Calculated properties

Formula  Symmetry  Case  Method  Remark  Result
Si  -  In-Zn pair (In_Si–Zn_Si), charge 0, spin 1/2, about Cs symmetry, nucleus: In with 3 Si at 2.52 to 2.54 Å and 1 Zn at 2.89 Å, part of the defect, 3.94 Å from the atom with the most spin  PBEsol on HSE06 geometries  the cell is far too small for this state  site spin magnetisation (Voronoi-cell integration) 0.021 electrons
interstitial N in the Ta(110) subsurface  -  1.6 N atoms/nm², most stable site 2.15 to 4.3 Å deep  rev-vdW-DF2  -  largest shift in a host atom's position 0.47 angstrom; host-lattice strain energy 0.99 eV
HfSiO4 (amorphous)  -  reaction Hf-O + NH3 → Hf-NH2 + H-O of one molecule with one Hf-O bond, at one 1.93 Å bond picked for a low transition state, with the attacked Hf bonded to 6 O, and the leaving O to 2 Hf at an angle of 144° to the bond  r2SCAN on r2SCAN+rVV10 geometries  barely checked against measurements; a learned potential made the glass; other bonds change too; probably about 0.2 eV too low, to judge by coupled cluster on molecules; the search is unsure in glasses with a metal; includes the molecule's move from another atom, where it may react more easily; the attacked bond doesn't fully break  barrier height from the molecule's lowest-energy configuration adjacent to the bond 0.43 eV
octafluorocyclobutane adsorbed on bare rutile TiO2(110)  -  coverage 0.87 per nm², intact  r2SCAN+rVV10  -  surface deformation energy 0.03 eV; energy cost of distorting the adsorbate from its free geometry to its adsorbed geometry 0.03 eV; interaction energy of the strained adsorbate and surface in the distortion/interaction analysis -0.71 eV; nonlocal dispersion contribution to the adsorption energy -0.39 eV
AlAu  #11  single Al self-diffusion hop by the vacancy mechanism, 3.43 Å jump with fractional vector 0, -1, 0, from the 2e Al site whose nearest neighbor is Au at 2.59 Å to an equivalent one, cell with β = 92°  PBEsol + a wind-force scattering model  the same calculation in r2SCAN missed its lab check  wind effective charge–resistivity product K for current along the hop direction (negative if the atom is pushed with the electrons) -53 micro-ohm cm
SiFBrI2⁺ → SiBrI2⁺ + F (gas phase)  -  -  ωB97M-V//ωB97X-D3(BJ)  not checked against measurements  dissociation energy (T = 0 K) 4.02 eV
gaseous NbCl3  -  name: niobium trichloride  ωB97X-D3(BJ)  -  Hirshfeld charge of the niobium atom 0.60 e; least positive Hirshfeld partial charge among the chlorine atoms -0.21 e; highest Hirshfeld charge on any Cl atom -0.17 e; Hirshfeld atomic spin population of niobium 1.82; minimum Hirshfeld spin population on any Cl atom 0.02; maximum Hirshfeld atomic spin population for Cl 0.08
the reaction Al(C2H5)3Br* → Al(C2H5)3* + Br* on Al-terminated Al3Ta(110)  -  -  rev-vdW-DF2  the barrier may be too low, as DFT didn't follow the whole path  transition-state Al–Br bond length for the bond being broken 3.46 angstrom; imaginary frequency of the transition state (magnitude, rigid slab) 31 1/cm; net atomic Bader charges summed over the adsorbate in the transition state -0.88 e; ZPE(TS) − ZPE(reactant state) 0.00 eV
α-cristobalite SiO2 (101) with silanol number α_OH = 4.9 nm⁻² (single silanols)  -  O atom (in C4H11O3Si; bonded to C and Si; accepting an H bond from O) of the adsorbed product of the step O-Si(OEt)3* + H2O → O-Si(OH)(OEt)2* + EtOH (earlier: Si(OEt)4 binds at O-H and loses OEt as EtOH), coverage 0.61 per nm²  r2SCAN ΔSCF on r2SCAN+rVV10 geometries  its lab check passed, but had no case like this; the product may have lower forms  binding energy E_b of the oxygen 1s level with respect to the vacuum level of the surface without adsorbates (calibrated to one measured line) 538.20 eV; ΔBE(O 1s) vs. the substrate peak 0.23 eV; initial-state contribution to the O 1s core-level shift relative to the substrate peak 0.20 eV; screening component of the substrate-referenced oxygen 1s binding-energy shift 0.03 eV
AlN  -  Zn replacing Al, charge -1, atom: N with 3 Al at 1.84 to 1.85 Å and 1 Zn at 2.02 Å, 2.0 Å from the defect  HSE06 ΔSCF on r2SCAN geometries  such values missed their lab check  ΔBE(N 1s) vs. defect-free bulk -1.06 eV
NiSi(010) (MnP structure type) with a single Al atom adsorbed per surface supercell  -  114 Å² surface cell  r2SCAN  not checked against measurements  fraction of reflected electrons with conserved in-plane wavevector 0.53; R_inter (fraction of electrons reflected into another band) 0.52
third transition state in the aqueous cleavage of the Si-Si bond of SiH2(OH)-SiH2SiH3 (a cluster model of silicon) by F⁻  -  3 further explicit waters, etchant at 1 mol/L, associative path; at this point: H transfer  B3LYP-D4/C-PCM  -  r(Si–Si_leaving) 4.157 angstrom; modulus of the imaginary frequency ω_i 542 1/cm
zinc blende BP  #216  C replacing B, charge +1, no free-carrier scattering, 1e20 defects/cm³, 300 K, relaxation-time approximation  HSE06 (partly with r2SCAN force constants) + T-matrix and Boltzmann transport  the same calculation in r2SCAN missed its lab check on dopants that give free carriers  phonon frequency at 50% cumulative lattice thermal conductivity 5.5 THz; phonon mean free path ℓ at which the normalised accumulated κ is 50% 630 nm
Ge  -  Sn at a substitutional site, at the measured lattice, charge 0, atom: Ge with 3 Ge at 2.44 Å and 1 Sn at 2.58 Å, 2.6 Å from the defect  r2SCAN  -  ground-state Bader charge of Ge -0.10 e; Ge Bader charge variation ΔQ with respect to the perfect lattice -0.10 e
Al substituting for Ir at the asymmetric 52.2° grain boundary (3 -4 0)/(2 -11 10) (Σ75) in CsCl-type IrAl  -  lowest arrangement found, 2.98 antisite atoms per nm²  LAK + Landauer transport  the same calculation in r2SCAN missed its lab check on pure metals' clean boundaries; includes any change in the boundary's own structure; a lower structure may exist; may not be converged  RA_doped − RA_clean 0.080 fΩ m²
CW  #187  Co diffusing by the vacancy mechanism, on W's site, paired with a vacancy of W  r2SCAN  -  net atomic charge of Co from Bader analysis, lowest-energy state 0.59 e; m_Co, lowest-energy state 0.82 μ_B; relaxation volume Ω_rel of the lowest-energy state -5.9 Å^3; closest Co-C contact in the lowest-energy structure 2.16 angstrom; closest Co-W contact in the lowest-energy structure 2.79 angstrom